{"compound": "FeB-type TiSi", "space_group": "Pnma", "system": "+1% strain applied along the [010] axis", "method": "r2SCAN", "atomic volume [Å³ per atom]": 15}
{"compound": "TaSe2", "system": "isolated sheet", "method": "rVV10", "DOS near E_F (about ±0.2 eV) [states/eV per atom]": 0.619}
{"compound": "ordered Ge0.25Si0.75", "space_group": "Pmc2_1", "method": "GFN1-xTB (tight binding)", "lowest zone-center optical phonon frequency (negative if imaginary) [1/cm]": 64.49}
{"compound": "TaWO4", "space_group": "P-6m2", "system": "(0001) biaxial strain, ε = -0.75%", "method": "rVV10", "DOS near E_F (about ±0.2 eV) [states/eV per atom]": 0.505, "mean in-plane normal stress in the tension-positive convention [GPa]": -4.596}
{"compound": "ordered Zn0.5Cd0.5Se", "space_group": "P3m1", "system": "(0001) biaxial strain, ε = +3.6%", "method": "PBE", "conduction-band effective mass [m_e]": 0.07}
{"compound": "Mg3ZnF8", "space_group": "Pmmm", "method": "PBEsol", "atomic volume [Å³ per atom]": 11}
{"compound": "Co5Ni2SiGe3", "space_group": "P-6m2", "method": "PBE", "DOS near E_F (about ±0.4 eV) [states/eV per atom]": 0.850, "spin polarization near the Fermi level [%]": -25.58, "maximum site-projected spin moment [Bohr magnetons]": 0.889}
{"compound": "KF", "space_group": "Fm-3m", "system": "P = 4 GPa", "method": "PBE", "conduction-band effective mass [m_e]": 0.54}
{"compound": "LaBiAl2O6", "space_group": "P42/mcm", "system": "at 8 GPa", "method": "PBEsol", "atomic volume [Å³ per atom]": 10}
{"compound": "ordered TiGa0.5Al0.5", "space_group": "Pmmm", "system": "(001) biaxial strain, ε = +1%", "method": "PET-OMAD-S (machine-learned potential)", "atomic volume [Å³ per atom]": 16}
{"compound": "FeSi-type RuSi", "system": "(001) biaxial strain, ε = -0.75%", "method": "PBEsol", "strain-induced change in total energy [meV atom⁻¹]": 1.457, "mean in-plane normal stress in the tension-positive convention [GPa]": -2.387}
{"compound": "Hf2ZrGeO8", "space_group": "Cm", "system": "fixed Hf2TiGeO8 cell", "method": "PBEsol", "remark": "doubtful", "hole conductivity effective mass (directional harmonic mean) [m_e]": 4.460}
{"compound": "VTaN2", "space_group": "P-3m1", "method": "LDA", "incompressibility [GPa]": 366}
{"compound": "AgCdN", "space_group": "P6_3/mmc", "system": "fixed AgZnN cell", "method": "PBEsol", "calculated E_g [eV]": 0.0}
{"compound": "Al3NPAs", "space_group": "P3m1", "system": "+1% biaxial strain in the (0001) plane", "method": "PBEsol", "strain-induced change in total energy [meV atom⁻¹]": 1.884, "mean in-plane normal stress in the tension-positive convention [GPa]": 1.796}
{"compound": "Ni6SbS2", "space_group": "I4mm", "method": "r2SCAN", "DOS near E_F (about ±0.2 eV) [states/eV per atom]": 0.752}
{"compound": "SbGaSe2Te", "space_group": "Cm", "system": "(100) biaxial strain, ε = +2%", "method": "PBE+D3(BJ)", "remark": "doubtful", "DOS near E_F (about ±0.2 eV) [states/eV per atom]": 0.158}
{"compound": "CsCl-type NiMn", "system": "fixed NiGa cell", "method": "r2SCAN", "magnetic moment [μB per atom]": 2.4}
{"compound": "GaAl2PAs2", "space_group": "Cm", "method": "PET-OMat-S (machine-learned potential)", "formation energy [eV/atom]": -0.5}
{"compound": "ZrWMo2N4", "space_group": "P-3m1", "method": "revTPSS", "DOS near E_F (about ±0.2 eV) [states/eV per atom]": 0.369}
{"compound": "WMo2Si6", "space_group": "C222", "system": "-3% strain applied along the [010] axis", "method": "HSE06", "calculated E_g [eV]": 0.5}
{"compound": "WTe2", "system": "isolated sheet, uniaxially strained in-plane by +1.6%, normal to a shortest lattice vector, remaining dimensions unchanged", "method": "Stillinger-Weber (force field)", "lowest zone-center optical phonon frequency (negative if imaginary) [1/cm]": 111.2}
{"compound": "SnReS2Se2", "space_group": "P3m1", "method": "r2SCAN+D3(BJ)", "theoretical density [g cm⁻³]": 6.766, "average nearest-neighbor distance [Å]": 2.538, "unit-cell edge length a [Å]": 3.496, "c [Å]": 12.22, "average distance from the Sn site to its 6 nearest neighbors [Å]": 2.626}
{"compound": "InBSF4", "space_group": "F-43m", "method": "PBE", "atomic volume [Å³ per atom]": 13}
{"compound": "Sc2ZrAs2Se2", "space_group": "Pmmm", "system": "(001) biaxial strain, ε = -1%", "method": "LDA", "atomic volume [Å³ per atom]": 21}
{"compound": "RbLaTiNbO6", "space_group": "F-43m", "method": "SevenNet-0 (machine-learned potential)", "lowest zone-center optical phonon frequency (negative if imaginary) [1/cm]": -164.1}
{"compound": "Ag3Cu3Bi2", "space_group": "Pmm2", "method": "PET-OMat-S (machine-learned potential)", "incompressibility [GPa]": 74}
{"compound": "CuSbSe2O8", "space_group": "Pm", "method": "PBE", "atomic volume [Å³ per atom]": 16}
{"compound": "PtNi3Ge2Si2", "space_group": "Pm", "system": "(001) biaxial strain, ε = +4.5%", "method": "PBEsol", "maximum distance from Si to its first-shell neighbors [Å]": 2.873, "perpendicular strain ε_⊥ along the (001) normal [%]": -4.909}
{"compound": "YAl3O6", "space_group": "C2/m", "method": "HSE06@PBE", "calculated smallest valence-to-conduction band gap at the same k-point [eV]": 6.381}
{"compound": "PbSiCSn", "space_group": "P3m1", "system": "P = 2 GPa", "method": "LDA", "atomic volume [Å³ per atom]": 19}
{"compound": "Ti3TaAl8", "space_group": "Imm2", "system": "-2% biaxial strain in the (010) plane", "method": "PET-OMat-S (machine-learned potential)", "strain-induced change in total energy [meV atom⁻¹]": 8.431, "mean in-plane normal stress in the tension-positive convention [GPa]": -4.335}